Computed values

An In atom (bonded to 5 O; to 6 O without the defect; 2.53 Å from the defect) at an O vacancy (charge +2; the missing O was bonded to 2 In, 1 Ga and 1 Zn; nearest metals Zn at 2.5 Å, In at 2.5 Å, Ga at 2.7 Å, In at 2.8 Å and Zn at 3.1 Å) in amorphous InGaZnO4 was studied in r²SCAN (remark: such values missed their lab check, which had only other elements; a learned potential made the glass), where its ¹¹⁵In quadrupolar coupling constant C_Q equals 306 MHz and its quadrupole asymmetry parameter η equals 0.12.